With LDA, we obtain for a (0001)-oriented hexagonal Ni3In surface (space group P6_3/mmc) (10.4-Å-thick slab) (remark: doubtful: it includes the strain energy of another functional's geometry) a surface energy γ of 1.95 J/m^2.

Calculations on the (010) surface of Be2HgZnSe4 (space group Cm) (5.8 Å film) with CHGNet 0.3.0 (machine-learned potential) yield a surface energy γ of 0.20 J/m^2.

With HSEsol, we obtain for a (010)-oriented orthorhombic Cs2CaClI3 surface (space group Immm) (9.1-Å-thick slab) (remark: doubtful: it includes the strain energy of another functional's geometry) a surface energy γ of 0.14 J/m^2.

With revTPSS, we obtain for the (11-20) surface of Al5P2As2Sb (space group R3m) (8.0 Å film) (remark: doubtful: it includes the strain energy of another functional's geometry) a surface energy γ of 0.67 J/m^2.

With HSE06, we obtain for a (110)-oriented CsCl-type YAl surface (10.1-Å-thick slab) (remark: doubtful: it includes the strain energy of another functional's geometry) a surface energy γ of 1.15 J/m^2.

With MACE-MPA-0 (machine-learned potential), we obtain for a (110)-oriented monoclinic Ti6C3O2 surface (space group C2/m) (8.7-Å-thick slab) a surface energy γ of 2.64 J/m^2.

With r2SCAN+SOC, we obtain for a (110)-oriented tetragonal Nb2MoZn surface (space group P4/mmm) (11.5-Å-thick slab) (remark: doubtful: it includes the strain energy of another functional's geometry) a surface energy γ of 2.33 J/m^2.

With EAM (force field), we obtain for a (110)-oriented tetragonal Fe3CoPt4 surface (space group P4/mmm) (3.8-Å-thick slab) a surface energy γ of 2.73 J/m^2.

With sX-LDA, we obtain for the (010) surface of Cs2NH5 (space group Cm) (10.9 Å film) (remark: doubtful: it includes the strain energy of another functional's geometry) a surface energy γ of 0.19 J/m^2.

With PBEsol, we obtain for a (110)-oriented tetragonal Sc2ZnAl surface (space group P4/mmm) (9.3-Å-thick slab) a surface energy γ of 1.49 J/m^2.

Calculations on a (110)-oriented monoclinic NaCdSbS3 surface (space group C2/c) (8.5-Å-thick slab) with SevenNet-l3i5 (machine-learned potential) yield a surface energy γ of 0.24 J/m^2.

Calculations on a (10-11)-oriented hexagonal TaCo6Si6 surface (space group P6/mmm) (10.9-Å-thick slab) with r2SCAN+rVV10 yield a surface energy γ of 2.60 J/m^2.

With PET-OMat-S (machine-learned potential), we obtain for the (0001) surface of Co3Ga2Al2 (space group R-3m) (19.2 Å film) a surface energy γ of 1.22 J/m^2.

Calculations on a (0001)-oriented rhombohedral TiW3 surface (space group R-3m) (3.7-Å-thick slab) with WC (remark: doubtful: it includes the strain energy of another functional's geometry) yield a surface energy γ of 3.46 J/m^2.

Calculations on a (11-20)-oriented trigonal Li2SrSe2 surface (space group P-3m1) (10.7-Å-thick slab) with HSE06 yield a surface energy γ of 0.56 J/m^2.

With r2SCAN, we obtain for a (100)-oriented monoclinic Fe3Pt4Ni2 surface (space group C2/m) (11.8-Å-thick slab) a surface energy γ of 2.15 J/m^2.

Calculations on a (10-10)-oriented hexagonal Sr2Mg6Zn3 surface (space group P-62m) (7.4-Å-thick slab) with PBEsol yield a surface energy γ of 0.73 J/m^2.

Calculations on a (110)-oriented orthorhombic BaPtIn2 surface (space group Cmcm) (8.4-Å-thick slab) with PBEsol yield a surface energy γ of 0.86 J/m^2.

Calculations on a (010)-oriented orthorhombic HfNiGe surface (space group Pnma) (9.6-Å-thick slab) with PBEsol yield a surface energy γ of 2.42 J/m^2.

With MACE-MPA-0 (machine-learned potential), we obtain for the (110) surface of HfZrMoZn (space group P4mm) (4.8 Å film) a surface energy γ of 1.68 J/m^2.

Calculations on a (11-20)-oriented trigonal NbW4Mo surface (space group P3m1) (6.7-Å-thick slab) with PBEsol yield a surface energy γ of 3.45 J/m^2.

With r2SCAN, we obtain for a (001)-oriented monoclinic Y2FeC2 surface (space group C2/m) (5.6-Å-thick slab) (remark: doubtful: the cell isn't fully relaxed) a surface energy γ of 1.83 J/m^2.

With MACE-MPA-0 (machine-learned potential), we obtain for the (001) surface of MnFe3Ni2 (space group C2/m) (5.2 Å film) a surface energy γ of 2.35 J/m^2.

Calculations on a (11-20)-oriented rhombohedral BaCa6 surface (space group R-3) (8.2-Å-thick slab) with r2SCAN (remark: doubtful: it includes the strain energy of another functional's geometry) yield a surface energy γ of 0.56 J/m^2.